{"compound": "α-GaN", "system": "complex formed by substitutional scandium on the gallium site and substitutional calcium on the gallium site, charge 0, spin 1/2, about C1 symmetry, nucleus: N with 4 Ga at 1.92 to 1.96 Å, 2.88 Å from the atom with the most spin", "method": "r2SCAN on HSE06 geometries", "remark": "in a test radical the isotropic part was over 25% off the all-electron value", "¹⁴N Fermi contact hyperfine constant [MHz]": 4.94, "¹⁴N dipolar HFCC A_dip (A∥ = A_iso + 2A_dip) [MHz]": 3.83}
{"compound": "wurtzite AlN", "system": "complex formed by substitutional sulfur on the nitrogen site and substitutional lithium on the aluminum site, charge +1, spin 1, about Cs symmetry, nucleus: N with 4 Al at 1.88 to 1.90 Å, 2.91 Å from the atom with the most spin, mean of 2 alike", "method": "PBEsol on HSE06 geometries", "¹⁴N Fermi contact hyperfine constant [MHz]": 0.98, "¹⁴N dipolar HFCC A_dip (A∥ = A_iso + 2A_dip) [MHz]": 1.63, "¹⁴N nuclear quadrupole coupling constant [MHz]": 0.23, "Voronoi spin population of the atom [electrons]": 0.060}
{"compound": "c-BN", "system": "complex formed by substitutional silicon on the boron site and substitutional silicon on the boron site, charge +1, spin 1/2, about C2v symmetry, nucleus: N with 3 B at 1.57 Å and 1 Si at 1.73 Å, 1.73 Å from the atom with the most spin, mean of 2 alike", "method": "PBEsol on HSE06 geometries", "¹⁴N Fermi contact hyperfine constant [MHz]": 14.8, "¹⁴N dipolar HFCC A_dip (A∥ = A_iso + 2A_dip) [MHz]": 0.32, "¹⁴N nuclear quadrupole coupling constant [MHz]": -0.69, "Voronoi spin population of the atom [electrons]": 0.008}